Calculated properties

According to r2SCAN, O vacancy with 2 added F atoms near the amorphous HfO2/amorphous SiO2 interface (2.0 Å into the a-HfO2 from interface 1) (remark: one site in one model; a metastable level in HSE06; the glass itself may hold the carrier; the same calculation in HSE06 missed its lab check) has a thermodynamic charge-state transition energy (+1/0) measured from the valence band top of amorphous HfO2 of 0.08 eV.